First-principles data

formula & functional & remark & bond cleavage energy at 0 K [eV] \\
\hline
bond scission in a free Co(CO)2(NO)(PH3) molecule to form Co(CO)2(NO) and PH3 & PBE0-D3(BJ)//ωB97X-D3(BJ) & not checked against measurements & 1.24 \\
vapor-phase elimination of atomic Br from CHClBrI to give CHClI & r²SCAN-D4//ωB97X-D3(BJ) & not checked against measurements & 2.35 \\
gas-phase dissociation PMe2(SMe) → PMe2 + SMe & ωB97M-V//ωB97X-D3(BJ) & not checked against measurements & 2.88 \\
the gas-phase dissociation InMe2(NMe3) → InMe2 + NMe3 & ωB97M-V//ωB97X-D3(BJ) & not checked against measurements & 0.68 \\